Simulation summary

Formula, System, Method, Remark, Result
"(001) facet of monoclinic-phase HfO2, fluorinated to 7.6 bridging F per nm²", "surface Hf atom (bonded to 4 O and 2 F, and to Cl of the adsorbate; 1.0 Å below the adsorbate-free surface's top heavy atom) beside intact adsorbed TiCl4, adsorbed at an areal density of 0.95/nm²", r²SCAN+rVV10, "one of several forms of this termination; the surface is metastable, as it has a lower form", minimum bond distance r_min(Hf–O) 1.93 Å; longest Hf–O bond length 2.27 Å; minimum bond distance r_min(Hf–F) 2.09 Å; longest Hf–F bond length 2.16 Å; substrate–adsorbate bond distance d(Hf–Cl) 2.69 Å
OH-functionalized amorphous SiO2 (4.1 groups/nm²), "reaction O-H* + O-Ti(OEt)3* → (O)2Ti(OEt)2* + EtOH (later ligand exchange; following O-H* + Ti(OEt)4 → O-Ti(OEt)3* + EtOH; the grafted Ti is bonded to one O of the surface), simulation box cross-sectional area: 1.45 nm2", HSE06-D3(BJ)//r²SCAN+rVV10, not checked against measurements; may be largely strain; one patch of a glass that a learned potential made, "reaction energy to the separated products 1.17 eV; reaction energy to the adsorbed products, before desorption 0.23 eV; desorption energy E_des of the gaseous product 0.94 eV"